First-principles data

Calculations on Sn3Sc5 (P63/mcm) with r²SCAN yield an average linear thermal expansivity at T = 300 K of 11.3 ×10⁻⁶ K⁻¹, an average linear CTE (300–1000 K) of 11.9 ×10⁻⁶ K⁻¹, a fully quasi-harmonic thermal expansion coefficient at 300 K of 11.9 ×10⁻⁶ K⁻¹, an electronic part of the thermal expansion of 0.2 ×10⁻⁶ K⁻¹, a thermodynamic Gruneisen parameter (300 K) of 1.49 and a thermal pressure coefficient at 300 K of 2.5 MPa/K.
With r²SCAN, we obtain for TaRuSb (F-43m) an average linear thermal expansivity at T = 300 K of 5.7 ×10⁻⁶ K⁻¹, an average linear CTE (300–1000 K) of 6.0 ×10⁻⁶ K⁻¹, a fully quasi-harmonic thermal expansion coefficient at 300 K of 5.9 ×10⁻⁶ K⁻¹, a thermodynamic Gruneisen parameter (300 K) of 1.63, a thermal pressure coefficient at 300 K of 3.3 MPa/K and a ZPE-induced relative change in equilibrium volume of 0.23 % of volume.
Calculations on Mo2Y2O7 (I41/a) with r2SCAN+U yield an average linear thermal expansivity at T = 300 K of 9.6 ×10⁻⁶ K⁻¹, an average linear CTE (300–1000 K) of 10.8 ×10⁻⁶ K⁻¹, a fully quasi-harmonic thermal expansion coefficient at 300 K of 10.4 ×10⁻⁶ K⁻¹, a thermodynamic Gruneisen parameter (300 K) of 2.11, a thermal pressure coefficient at 300 K of 5.5 MPa/K and a ZPE-induced relative change in equilibrium volume of 0.65 % of volume.
Calculations on CaGe2O5 (Pbam) with r²SCAN yield an average linear thermal expansivity at T = 300 K of 7.1 ×10⁻⁶ K⁻¹, an average linear CTE (300–1000 K) of 8.7 ×10⁻⁶ K⁻¹, a fully quasi-harmonic thermal expansion coefficient at 300 K of 7.2 ×10⁻⁶ K⁻¹, a thermodynamic Gruneisen parameter (300 K) of 1.21, a thermal pressure coefficient at 300 K of 3.3 MPa/K and a ZPE-induced relative change in equilibrium volume of 0.83 % of volume.
Calculations on orthorhombic VCaO3 (Pnma) with r2SCAN+U yield an average linear thermal expansivity at T = 300 K of 8.0 ×10⁻⁶ K⁻¹, an average linear CTE (300–1000 K) of 9.1 ×10⁻⁶ K⁻¹, a fully quasi-harmonic thermal expansion coefficient at 300 K of 8.3 ×10⁻⁶ K⁻¹, a thermodynamic Gruneisen parameter (300 K) of 1.44, a thermal pressure coefficient at 300 K of 4.3 MPa/K and a ZPE-induced relative change in equilibrium volume of 0.65 % of volume.
With r²SCAN, we obtain for W3Ta (Immm) an average linear thermal expansivity at T = 300 K of 4.5 ×10⁻⁶ K⁻¹, an average linear CTE (300–1000 K) of 4.7 ×10⁻⁶ K⁻¹, a fully quasi-harmonic thermal expansion coefficient at 300 K of 4.6 ×10⁻⁶ K⁻¹, a thermodynamic Gruneisen parameter (300 K) of 1.59, a thermal pressure coefficient at 300 K of 3.9 MPa/K and a ZPE-induced relative change in equilibrium volume of 0.17 % of volume.
With r²SCAN, we obtain for monoclinic ZrO2 (P21/c) an average linear thermal expansivity at T = 300 K of 6.1 ×10⁻⁶ K⁻¹, an average linear CTE (300–1000 K) of 7.3 ×10⁻⁶ K⁻¹, a fully quasi-harmonic thermal expansion coefficient at 300 K of 6.1 ×10⁻⁶ K⁻¹, a thermodynamic Gruneisen parameter (300 K) of 1.26, a thermal pressure coefficient at 300 K of 3.3 MPa/K and a ZPE-induced relative change in equilibrium volume of 0.64 % of volume. Experimentally, it has a linear thermal expansion coefficient of 8.12 10⁻⁶/K (monoclinic, polycrystal, 293 to 1453 K, transformed cubic single crystal, first cycle).
Calculations on Zr2Si (I4/mcm) with r²SCAN yield an average linear thermal expansivity at T = 300 K of 7.1 ×10⁻⁶ K⁻¹, an average linear CTE (300–1000 K) of 7.7 ×10⁻⁶ K⁻¹, a fully quasi-harmonic thermal expansion coefficient at 300 K of 7.3 ×10⁻⁶ K⁻¹, an electronic part of the thermal expansion of 0.1 ×10⁻⁶ K⁻¹, a thermodynamic Gruneisen parameter (300 K) of 1.40 and a thermal pressure coefficient at 300 K of 2.8 MPa/K.